First-principles data

* amorphous indium gallium zinc oxide with an atomic ratio of In:Ga:Zn = 1:1:2, O atom (bonded to 1 In, 1 Ga and 2 Zn; to 1 In, 1 Ga and 1 Zn without the defect; 2.58 Å from the defect) at an O vacancy holding two H (charge 0; as two H on metals; the missing O was bonded to 1 Ga and 2 Zn; nearest metals Ga at 1.9 Å, Zn at 1.9 Å, Zn at 2.1 Å, Zn at 3.1 Å and Ga at 3.3 Å): r2SCAN (remark: not checked against measurements; a learned potential made the glass; with the core hole its sign may differ) initial-state O 1s binding-energy shift (relative to its element's mean in the defect-free film) -0.20 eV, initial-state O 1s binding-energy shift (relative to the same atom without the defect) 0.02 eV
* amorphous oxide of Ga and Zn in the atomic ratio 1:2, O atom (bonded to 1 Ga and 3 Zn; 2.64 Å from the defect) at interstitial H (charge +1; as a hydroxyl; nearest metals Ga at 2.2 Å, Ga at 2.4 Å, Zn at 2.5 Å, Zn at 2.7 Å and Zn at 2.9 Å): r2SCAN (remark: not checked against measurements; a learned potential made the glass; without the cell's charged background, about 0.2 eV higher per unit of positive charge; with the core hole its sign may differ) initial-state O 1s binding-energy shift (relative to its element's mean in the defect-free film) -0.10 eV, initial-state O 1s binding-energy shift (relative to the same atom without the defect) 0.12 eV
* amorphous In-Ga oxide (In:Ga = 1:2), O atom (bonded to 2 In and 1 Ga; 2.57 Å from the defect) at interstitial H (charge +1; as a hydroxyl; nearest metals Ga at 2.3 Å, Ga at 2.7 Å, In at 2.7 Å, Ga at 2.8 Å and Ga at 2.9 Å): r2SCAN (remark: not checked against measurements; a learned potential made the glass; includes a lasting rearrangement of the glass; without the cell's charged background, about 0.2 eV higher per unit of positive charge; with the core hole its sign may differ) initial-state O 1s binding-energy shift (relative to its element's mean in the defect-free film) 0.26 eV, initial-state O 1s binding-energy shift (relative to the same atom without the defect) 0.03 eV
* amorphous oxide of In and Ga in the atomic ratio 2:1, O atom (bonded to 3 In and 1 Ga; to 3 In and 2 Ga without the defect; 2.93 Å from the defect) at an O vacancy (charge +2; the missing O was bonded to 3 Ga; nearest metals Ga at 2.2 Å, Ga at 2.5 Å, Ga at 2.6 Å, Ga at 2.8 Å and Ga at 3.1 Å): r2SCAN (remark: not checked against measurements; a learned potential made the glass; the structure isn't a minimum in HSE06; without the cell's charged background, about 0.2 eV higher per unit of positive charge; with the core hole its sign may differ) initial-state O 1s binding-energy shift (relative to its element's mean in the defect-free film) 0.30 eV, initial-state O 1s binding-energy shift (relative to the same atom without the defect) 0.17 eV
* amorphous oxide of In and Zn in the atomic ratio 5:1, O atom (bonded to 4 In; 3.54 Å from the defect) at an O vacancy with one H 3.4 Å away (charge -1; as H on metal; the missing O was bonded to 3 In and 1 Zn; the metals nearest to the vacant site are In at 1.7 Å, In at 2.0 Å, In at 2.4 Å, In at 2.5 Å and Zn at 3.7 Å): r2SCAN (remark: not checked against measurements; a learned potential made the glass; the structure isn't a minimum in HSE06; it may ionize in a larger cell; metals trap two of the electrons, and in HSE06 such forms are almost never as stable as charge +1; without the cell's charged background, about 0.2 eV higher per unit of positive charge; with the core hole its sign may differ) initial-state O 1s binding-energy shift (relative to its element's mean in the defect-free film) 0.01 eV, initial-state O 1s binding-energy shift (relative to the same atom without the defect) 0.05 eV
* amorphous indium gallium zinc oxide with an atomic ratio of In:Ga:Zn = 10:1:1, O atom (bonded to 4 In; 3.20 Å from the defect) at interstitial H (charge -1; as H on metal; nearest metals In at 1.8 Å, Zn at 2.2 Å, In at 2.8 Å, In at 3.2 Å and In at 3.2 Å): r2SCAN (remark: not checked against measurements; a learned potential made the glass; usually not the lowest form at this charge; includes a lasting rearrangement of the glass; without the cell's charged background, about 0.2 eV higher per unit of positive charge; with the core hole its sign may differ) initial-state O 1s binding-energy shift (relative to its element's mean in the defect-free film) 0.32 eV, initial-state O 1s binding-energy shift (relative to the same atom without the defect) -0.07 eV
* amorphous InGaZnO4 (cooled at 270 K/ps), O atom (bonded to 1 In, 1 Ga and 2 Zn; 3.79 Å from the defect) at interstitial H (charge -1; as a hydroxyl; nearest metals In at 2.4 Å, In at 2.6 Å, Zn at 2.6 Å, Zn at 2.8 Å and Ga at 2.9 Å): r2SCAN (remark: not checked against measurements; a learned potential made the glass; it may ionize in a larger cell; metals trap two of the electrons, and in HSE06 such forms are almost never as stable as charge +1; includes a lasting rearrangement of the glass; without the cell's charged background, about 0.2 eV higher per unit of positive charge; with the core hole its sign may differ) initial-state O 1s binding-energy shift (relative to its element's mean in the defect-free film) 0.26 eV, initial-state O 1s binding-energy shift (relative to the same atom without the defect) -0.57 eV
* amorphous In-Ga-Zn oxide (In:Ga:Zn = 1:4:1), O atom (bonded to 2 Ga and 1 Zn; 3.24 Å from the defect) at an O vacancy holding one H (charge -1; as H on metal; the missing O was bonded to 3 Ga; nearest metals Ga at 1.6 Å, Ga at 1.7 Å, Ga at 2.1 Å, Ga at 3.4 Å and Ga at 3.5 Å): r2SCAN (remark: not checked against measurements; a learned potential made the glass; metals trap two of the electrons, and in HSE06 such forms are almost never as stable as charge +1; without the cell's charged background, about 0.2 eV higher per unit of positive charge; with the core hole its sign may differ) initial-state O 1s binding-energy shift (relative to its element's mean in the defect-free film) -0.03 eV, initial-state O 1s binding-energy shift (relative to the same atom without the defect) -0.08 eV
* amorphous In-Ga-Zn oxide (In:Ga:Zn = 2:1:3), O atom (bonded to 4 In; 3.92 Å from the defect) at an O vacancy (charge +2; the missing O was bonded to 2 In and 1 Zn; nearest metals Zn at 2.1 Å, In at 2.4 Å, In at 2.8 Å, Zn at 3.1 Å and Zn at 3.1 Å): r2SCAN (remark: not checked against measurements; a learned potential made the glass; includes a lasting rearrangement of the glass; without the cell's charged background, about 0.2 eV higher per unit of positive charge; with the core hole its sign may differ) initial-state O 1s binding-energy shift (relative to its element's mean in the defect-free film) -0.31 eV, initial-state O 1s binding-energy shift (relative to the same atom without the defect) 0.08 eV
* amorphous oxide of In and Zn in the atomic ratio 1:3, O atom (bonded to 4 Zn; 2.47 Å from the defect) at an O vacancy holding one H (charge -1; as H on metal; the missing O was bonded to 2 In and 1 Zn; nearest metals Zn at 1.9 Å, In at 2.1 Å, In at 2.2 Å, Zn at 2.6 Å and Zn at 2.9 Å): r2SCAN (remark: not checked against measurements; a learned potential made the glass; it may ionize in a larger cell; metals trap two of the electrons, and in HSE06 such forms are almost never as stable as charge +1; without the cell's charged background, about 0.2 eV higher per unit of positive charge; with the core hole its sign may differ) initial-state O 1s binding-energy shift (relative to its element's mean in the defect-free film) -0.03 eV, initial-state O 1s binding-energy shift (relative to the same atom without the defect) -0.22 eV
* amorphous In-Ga-Zn oxide (In:Ga:Zn = 3:2:1), O atom (bonded to 2 In and 1 Ga; 3.78 Å from the defect) at an O vacancy holding two H (charge +2; as one H on metal and a hydroxyl; the missing O was bonded to 2 In and 2 Ga; nearest metals Ga at 1.7 Å, In at 2.3 Å, In at 2.4 Å, Ga at 2.6 Å and In at 3.5 Å): r2SCAN (remark: not checked against measurements; a learned potential made the glass; without the cell's charged background, about 0.2 eV higher per unit of positive charge; with the core hole its sign may differ) initial-state O 1s binding-energy shift (relative to its element's mean in the defect-free film) -0.58 eV, initial-state O 1s binding-energy shift (relative to the same atom without the defect) 0.18 eV
* amorphous Ga-Zn oxide (Ga:Zn = 5:1), O atom (neighbours Ga at 1.91 Å (which has 4 O), Ga at 1.92 Å (4 O), Ga at 1.95 Å (5 O); 1.63 Å from the defect) at an O vacancy (charge +2; the missing O was bonded to 2 Ga and 1 Zn; nearest metals Ga at 1.8 Å, Zn at 2.4 Å, Ga at 2.5 Å, Ga at 3.2 Å and Ga at 3.5 Å): r2SCAN (remark: not checked against measurements; a learned potential made the glass; without the cell's charged background, about 0.2 eV higher per unit of positive charge; with the core hole its sign may differ) initial-state O 1s binding-energy shift (relative to its element's mean in the defect-free film) 0.70 eV, initial-state O 1s binding-energy shift (relative to the same atom without the defect) 0.51 eV
* amorphous oxide of Ga and Zn in the atomic ratio 1:5, O atom (bonded to 1 Ga and 3 Zn; 2.84 Å from the defect) at interstitial H (charge -1; as a hydroxyl; nearest metals Zn at 2.3 Å, Zn at 2.4 Å, Zn at 2.5 Å, Ga at 2.5 Å and Zn at 2.7 Å): r2SCAN (remark: not checked against measurements; a learned potential made the glass; metals trap two of the electrons, and in HSE06 such forms are almost never as stable as charge +1; includes a lasting rearrangement of the glass; without the cell's charged background, about 0.2 eV higher per unit of positive charge; with the core hole its sign may differ) initial-state O 1s binding-energy shift (relative to its element's mean in the defect-free film) 0.27 eV, initial-state O 1s binding-energy shift (relative to the same atom without the defect) -0.17 eV
* amorphous Ga2O3, O atom (bonded to 3 Ga; 3.78 Å from the defect) at interstitial H (charge +1; as a hydroxyl; nearest metals Ga at 2.3 Å, Ga at 2.6 Å, Ga at 2.7 Å, Ga at 2.7 Å and Ga at 2.9 Å): r2SCAN (remark: not checked against measurements; a learned potential made the glass; without the cell's charged background, about 0.2 eV higher per unit of positive charge; with the core hole its sign may differ) initial-state O 1s binding-energy shift (relative to its element's mean in the defect-free film) 0.13 eV, initial-state O 1s binding-energy shift (relative to the same atom without the defect) 0.14 eV
* amorphous oxide of In and Zn in the atomic ratio 1:1, O atom (bonded to 1 In and 3 Zn; 3.73 Å from the defect) at interstitial H (charge -1; as a hydroxyl; nearest metals In at 2.6 Å, Zn at 2.6 Å, In at 2.6 Å, In at 2.9 Å and Zn at 2.9 Å): r2SCAN (remark: not checked against measurements; a learned potential made the glass; metals trap two of the electrons, and in HSE06 such forms are almost never as stable as charge +1; includes a lasting rearrangement of the glass; without the cell's charged background, about 0.2 eV higher per unit of positive charge; with the core hole its sign may differ) initial-state O 1s binding-energy shift (relative to its element's mean in the defect-free film) -0.08 eV, initial-state O 1s binding-energy shift (relative to the same atom without the defect) 0.07 eV
* amorphous indium gallium zinc oxide with an atomic ratio of In:Ga:Zn = 1:3:6, O atom (bonded to 2 Ga and 2 Zn; 2.96 Å from the defect) at interstitial H (charge +1; as a hydroxyl; nearest metals Zn at 2.3 Å, Zn at 2.4 Å, Zn at 2.5 Å, Ga at 2.8 Å and Zn at 2.8 Å): r2SCAN (remark: not checked against measurements; a learned potential made the glass; without the cell's charged background, about 0.2 eV higher per unit of positive charge; with the core hole its sign may differ) initial-state O 1s binding-energy shift (relative to its element's mean in the defect-free film) -0.04 eV, initial-state O 1s binding-energy shift (relative to the same atom without the defect) 0.01 eV
* amorphous oxide of In and Ga in the atomic ratio 3:1, O atom (bonded to 2 In and 1 Ga; 2.24 Å from the defect) at an O vacancy holding one H (charge +1; as H on metal; the missing O was bonded to 3 In and 1 Ga; nearest metals In at 2.0 Å, In at 2.1 Å, Ga at 2.1 Å, In at 2.7 Å and Ga at 3.7 Å): r2SCAN (remark: not checked against measurements; a learned potential made the glass; without the cell's charged background, about 0.2 eV higher per unit of positive charge; with the core hole its sign may differ) initial-state O 1s binding-energy shift (relative to its element's mean in the defect-free film) 0.26 eV, initial-state O 1s binding-energy shift (relative to the same atom without the defect) 0.32 eV
* amorphous In-Zn oxide (In:Zn = 1:2), O atom (bonded to 1 In and 2 Zn; 3.42 Å from the defect) at an O vacancy holding two H (charge 0; as two H on metals; the missing O was bonded to 2 In and 2 Zn; nearest metals In at 2.1 Å, Zn at 2.2 Å, Zn at 2.4 Å, In at 2.8 Å and Zn at 3.0 Å): r2SCAN (remark: not checked against measurements; a learned potential made the glass; includes a lasting rearrangement of the glass; with the core hole its sign may differ) initial-state O 1s binding-energy shift (relative to its element's mean in the defect-free film) -0.34 eV, initial-state O 1s binding-energy shift (relative to the same atom without the defect) 0.06 eV
* amorphous oxide of In and Ga in the atomic ratio 1:5, O atom (bonded to 3 Ga; 3.66 Å from the defect) at interstitial H (charge -1; as a hydroxyl; nearest metals Ga at 2.4 Å, In at 2.6 Å, Ga at 2.7 Å, Ga at 2.9 Å and Ga at 2.9 Å): r2SCAN (remark: not checked against measurements; a learned potential made the glass; metals trap two of the electrons, and in HSE06 such forms are almost never as stable as charge +1; without the cell's charged background, about 0.2 eV higher per unit of positive charge; with the core hole its sign may differ) initial-state O 1s binding-energy shift (relative to its element's mean in the defect-free film) 0.26 eV, initial-state O 1s binding-energy shift (relative to the same atom without the defect) -0.07 eV
* amorphous indium gallium zinc oxide with an atomic ratio of In:Ga:Zn = 2:3:1, O atom (bonded to 2 In and 1 Ga; 3.89 Å from the defect) at interstitial H (charge -1; as a hydroxyl; nearest metals Ga at 2.3 Å, Ga at 2.4 Å, In at 2.7 Å, In at 2.8 Å and In at 3.0 Å): r2SCAN (remark: not checked against measurements; a learned potential made the glass; metals trap two of the electrons, and in HSE06 such forms are almost never as stable as charge +1; includes a lasting rearrangement of the glass; without the cell's charged background, about 0.2 eV higher per unit of positive charge; with the core hole its sign may differ) initial-state O 1s binding-energy shift (relative to its element's mean in the defect-free film) -0.28 eV, initial-state O 1s binding-energy shift (relative to the same atom without the defect) 0.19 eV
* amorphous In-Ga-Zn oxide (In:Ga:Zn = 1:1:4), interstitial H (charge -1): r2SCAN (remark: not checked against measurements; a learned potential made the glass; without the cell's charged background, about 0.2 eV higher per unit of positive charge; with the core hole its sign may differ; some sites include a lasting rearrangement of the glass; most sites probably have a lower form) initial-state O 1s binding-energy shift (averaged over the O within 4 Å of the defect, relative to the same atoms without it, mean over 24 sites) -0.08 eV, initial-state O 1s binding-energy shift (averaged over the O within 4 Å of the defect, relative to the same atoms without it, lowest of 24 sites) -0.25 eV, initial-state O 1s binding-energy shift (averaged over the O within 4 Å of the defect, relative to the same atoms without it, highest of 24 sites) 0.10 eV
* amorphous In-Zn oxide (In:Zn = 2:1), O atom (bonded to 4 Zn; 3.02 Å from the defect) at two interstitial H from a split H2 (charge 0; as one H on metal and a hydroxyl; the metals nearest to either H are Zn at 1.6 Å, Zn at 1.7 Å, In at 2.6 Å, Zn at 2.6 Å and In at 2.6 Å): r2SCAN (remark: not checked against measurements; a learned potential made the glass; with the core hole its sign may differ) initial-state O 1s binding-energy shift (relative to its element's mean in the defect-free film) 0.17 eV, initial-state O 1s binding-energy shift (relative to the same atom without the defect) -0.24 eV
* amorphous oxide of Ga and Zn in the atomic ratio 1:1, O atom (bonded to 2 Ga and 2 Zn; 3.36 Å from the defect) at an O vacancy holding one H (charge +1; as H on metal; the missing O was bonded to 1 Ga and 2 Zn; nearest metals Zn at 1.7 Å, Zn at 2.0 Å, Ga at 2.9 Å, Ga at 3.0 Å and Ga at 3.4 Å): r2SCAN (remark: not checked against measurements; a learned potential made the glass; without the cell's charged background, about 0.2 eV higher per unit of positive charge; with the core hole its sign may differ) initial-state O 1s binding-energy shift (relative to its element's mean in the defect-free film) 0.47 eV, initial-state O 1s binding-energy shift (relative to the same atom without the defect) 0.02 eV
* amorphous indium gallium zinc oxide with an atomic ratio of In:Ga:Zn = 2:1:2, O atom (bonded to 2 Ga and 1 Zn; 3.43 Å from the defect) at an O vacancy with one H 3.5 Å away (charge -1; as H on metal; the missing O was bonded to 2 In and 1 Zn; the metals nearest to the vacant site are In at 1.6 Å, Zn at 1.7 Å, Zn at 1.8 Å, In at 3.6 Å and Zn at 4.0 Å): r2SCAN (remark: not checked against measurements; a learned potential made the glass; metals trap two of the electrons, and in HSE06 such forms are almost never as stable as charge +1; without the cell's charged background, about 0.2 eV higher per unit of positive charge; with the core hole its sign may differ) initial-state O 1s binding-energy shift (relative to its element's mean in the defect-free film) 0.44 eV, initial-state O 1s binding-energy shift (relative to the same atom without the defect) 0.00 eV
* amorphous oxide of Ga and Zn in the atomic ratio 2:1, O atom (bonded to 3 Ga; 3.64 Å from the defect) at interstitial H (charge +1; as a hydroxyl; nearest metals Zn at 2.3 Å, Ga at 2.4 Å, Zn at 2.5 Å, Ga at 2.7 Å and Ga at 3.2 Å): r2SCAN (remark: not checked against measurements; a learned potential made the glass; includes a lasting rearrangement of the glass; without the cell's charged background, about 0.2 eV higher per unit of positive charge; with the core hole its sign may differ) initial-state O 1s binding-energy shift (relative to its element's mean in the defect-free film) 0.89 eV, initial-state O 1s binding-energy shift (relative to the same atom without the defect) 0.24 eV
* amorphous indium gallium zinc oxide with an atomic ratio of In:Ga:Zn = 5:1:6, O atom (bonded to 2 In and 2 Zn; 3.07 Å from the defect) at an O vacancy with one H 2.5 Å away (charge -1; as H on metal; the missing O was bonded to 2 In and 2 Zn; the metals nearest to the vacant site are In at 1.6 Å, In at 1.9 Å, In at 2.5 Å, Zn at 2.5 Å and Zn at 2.8 Å): r2SCAN (remark: not checked against measurements; a learned potential made the glass; it may ionize in a larger cell; metals trap two of the electrons, and in HSE06 such forms are almost never as stable as charge +1; includes a lasting rearrangement of the glass; without the cell's charged background, about 0.2 eV higher per unit of positive charge; with the core hole its sign may differ) initial-state O 1s binding-energy shift (relative to its element's mean in the defect-free film) 0.18 eV, initial-state O 1s binding-energy shift (relative to the same atom without the defect) 0.11 eV
* amorphous indium gallium zinc oxide with an atomic ratio of In:Ga:Zn = 3:1:1, O atom (bonded to 3 In and 1 Zn; 2.51 Å from the defect) at an O vacancy holding one H (charge -1; as H on metal; the missing O was bonded to 3 In and 1 Zn; nearest metals In at 2.0 Å, Zn at 2.2 Å, In at 2.3 Å, In at 2.3 Å and Ga at 3.0 Å): r2SCAN (remark: not checked against measurements; a learned potential made the glass; it may ionize in a larger cell; metals trap two of the electrons, and in HSE06 such forms are almost never as stable as charge +1; includes a lasting rearrangement of the glass; without the cell's charged background, about 0.2 eV higher per unit of positive charge; with the core hole its sign may differ) initial-state O 1s binding-energy shift (relative to its element's mean in the defect-free film) 0.05 eV, initial-state O 1s binding-energy shift (relative to the same atom without the defect) -0.10 eV
* amorphous indium gallium zinc oxide with an atomic ratio of In:Ga:Zn = 1:2:1, O atom (bonded to 1 In, 1 Ga and 1 Zn; 2.85 Å from the defect) at an O vacancy (charge 0; the missing O was bonded to 1 In and 2 Ga; nearest metals Ga at 1.5 Å, Ga at 1.6 Å, In at 2.3 Å, Zn at 2.9 Å and Zn at 2.9 Å): r2SCAN (remark: not checked against measurements; a learned potential made the glass; with the core hole its sign may differ) initial-state O 1s binding-energy shift (relative to its element's mean in the defect-free film) -0.39 eV, initial-state O 1s binding-energy shift (relative to the same atom without the defect) -0.08 eV